Crystal  Symmetry  System  Theory  Remark  Energy of formation [eV per atom]  experiment
RuCoNiSi6  I4mm  -  PBEsol  -  -0.46  -
TiVSi2  Cmmm, #65  -  rVV10  doubtful: it includes the strain energy of another functional's geometry  -0.31  -
SrZrAs2  R-3m  -  PET-MAD-S 1.6 (machine-learned potential)  -  -1.39  -
Al4Ga3N5As2  R3m  -  r2SCAN  doubtful: it includes the strain energy of another functional's geometry  -0.90  -
Ba3Fe2Si4O14  C2, #5  -  PBE+U  -  -3.01  -
Ga2NAs  P3m1, #156  -  MACE-MPA-0 (machine-learned potential)  -  -0.13  -
Ru3RhAl4  Im-3m  -  PBE  -  -0.77  -
MoSn2S6  C2/m, #12  -  LDA  doubtful: it includes the strain energy of another functional's geometry  -0.51  -
In3AlO6  Cm  -  PBE+D3  doubtful: it includes the strain energy of another functional's geometry  -1.84  -
Co6Zn2BN  P4/mmm, #123  -  PBE  -  -0.05  -
SnMoTe4  P2/m  -  rev-vdW-DF2  -  -0.08  -
Co3Cu3Al2  Fmmm, #69  -  PBEsol  -  -0.18  -
LaPbGe  P-6m2  -  PBEsol  -  -0.41  -
Li2HgI4  I-4, #82  -  MS2  doubtful: it includes the strain energy of another functional's geometry  -0.99  -
Hf2SnO6  Immm  -  r2SCAN  doubtful: it includes the strain energy of another functional's geometry  -3.00  -
NaBiF6  R-3, #148  -  PBEsol  -  -2.17  -
YInP2  P4/mmm  -  LDA  -  -0.79  -
GeMoS2Se2  Cm, #8  -  rev-vdW-DF2  -  -0.32  -
GaBAsSb  P3m1, #156  -  r2SCAN  -  0.15  -
La2YLuO6  P3m1, #156  -  PBE  -  -3.46  -
BaSiSO6  F-43m, #216  -  PBEsol  -  -1.39  -
GaAlSe3  Pmn2_1, #31  -  MACE-MPA-0+D3(BJ) (machine-learned potential)  -  -0.58  -
ordered GaP0.5Sb0.5  P-4m2, #115  -  PET-OMat-S (machine-learned potential)  -  -0.21  -
Ca3Ni4As4  I-43m, #217  -  PBE  -  -0.69  -
Li2CdSiTe4  I-4, #82  -  PBEsol+D3(BJ)  -  -0.42  -
CoAu2InBi  P3m1, #156  -  r2SCAN  doubtful: it includes the strain energy of another functional's geometry  0.14  -
alpha-VSO5  -  FM ordering  PBEsol  -  -1.82  VSO5 (phase not stated): formation enthalpy -312.5 kcal/mol (298 K)
H4GaNF4  I4/mcm, #140  -  PET-MAD-S 1.6+D3(BJ) (machine-learned potential)  -  -1.75  -
BaSrAl2As2  Pm, #6  -  PBE  doubtful: it includes the strain energy of another functional's geometry  -0.61  -
InScO3  P6_3/mmc, #194  -  r2SCAN  -  -2.78  -
Sr2Cu2SiGe  Pmm2, #25  -  PET-OMat-S (machine-learned potential)  -  -0.37  -
CoPdGe  P3m1  -  r2SCAN  doubtful: it includes the strain energy of another functional's geometry  0.08  -